DFT results

At the r²SCAN level, CsZnP (space group P4/nmm) shows a shear elastic modulus of 16 GPa and a Young's modulus of 38 GPa.
According to r2SCAN+rVV10, the (130) surface of N2S3O (space group Cc) (remark: perhaps lowered by a distortion) has a surface energy of 0.2 J/m².
At the HSE level, AgHg2GaTe4 (space group I-4) shows a calculated min. direct gap of 0.51 eV.
According to r2SCAN, against HSE06's band edges, interstitial F in Mg2AsN3 (space group Cmc21) has an acceptor level above the VBM of 1.43 eV and a min(E_T − E_V, E_C − E_T) for the deepest defect level of 1.43 eV.
At the the study of doping limits (r2SCAN+rVV10, against HSE06's band edges) level, AgHg2InS4 (space group I-4) shows a VBM-referenced Fermi energy at the hole-doping limit of 0.67 eV and an n-type pinning energy below the CBM of -0.148 eV.
According to r²SCAN, A15 Mo3Os (space group Pm-3n) has a density of 12.94 g/cm^3, an energy relative to the most stable decomposition products of 26 meV atom⁻¹, an atomisation energy per atom of 6.24 eV/atom and a total density of states (TDOS) at E_F of 0.91 per eV per atom. Experiment gives it a density of 13.1 g/cm³ (approximate).
At the r²SCAN level, a Hf3V2Ge3(10-11) slab (space group P63/mcm) shows a work function φ of 3.8 eV.
According to an optimally tuned hybrid (PBE-based, with a spin-orbit correction), MgCdZn2Se4 (space group I-42m) has a calculated E_g^dir − E_g (optimally tuned hybrid) of 0.00 eV.